Simulation summary

When Sr3VBr8 (space group C222, No. 21) is calculated with r2SCAN+U+rVV10, the effective density of states in the valence band at room temperature is 6.4e+20 cm⁻³, the VB1–VB2 splitting in the spin channel of the VBM is 0.00 eV and the absolute energy difference between the majority- and minority-spin VBMs is 1.54 eV.
When K3AcPu2S6 (space group C2/m) is calculated with r2SCAN+rVV10, the effective density of states in the valence band at room temperature is 1.9e+20 cm⁻³, the VB1–VB2 splitting in the spin channel of the VBM is 0.00 eV and the absolute energy difference between the majority- and minority-spin VBMs is 1.71 eV.
When Li2AgUCl8 (space group P-1) is calculated with r2SCAN+U, the effective density of states in the valence band at room temperature is 4.1e+20 cm⁻³, the VB1–VB2 splitting in the spin channel of the VBM is 0.58 eV and the absolute energy difference between the majority- and minority-spin VBMs is 0.00 eV.
When K2NpSbO6 (space group Fm-3m) is calculated with r²SCAN, the effective density of states in the valence band at room temperature is 5.1e+19 cm⁻³, the VB1–VB2 splitting in the spin channel of the VBM is 0.85 eV and the absolute energy difference between the majority- and minority-spin VBMs is 1.66 eV.
We ran r2SCAN+U+rVV10 on CsMnFe2Br8 (space group Cm, No. 8) and found that its effective density of states in the valence band at room temperature is 5.1e+20 cm⁻³, its VB1–VB2 splitting in the spin channel of the VBM is 0.52 eV and its absolute energy difference between the majority- and minority-spin VBMs is 0.49 eV.
When Mn2Fe3Nb(PO4)6 (space group R3, No. 146) is calculated with r2SCAN+U, the effective density of states in the valence band at room temperature is 4.4e+20 cm⁻³, the VB1–VB2 splitting in the spin channel of the VBM is 0.00 eV and the absolute energy difference between the majority- and minority-spin VBMs is 0.33 eV.
When InGaUBr6 (space group P-31c, No. 163) is calculated with r2SCAN+U, the effective density of states in the valence band at room temperature is 1e+19 cm⁻³, the VB1–VB2 splitting in the spin channel of the VBM is 0.09 eV and the absolute energy difference between the majority- and minority-spin VBMs is 0.33 eV.
When Am2O2(CO3) (space group Cmcm, No. 63) is calculated with r²SCAN, the effective density of states in the valence band at room temperature is 4.6e+20 cm⁻³, the VB1–VB2 splitting in the spin channel of the VBM is 0.00 eV and the absolute energy difference between the majority- and minority-spin VBMs is 2.43 eV.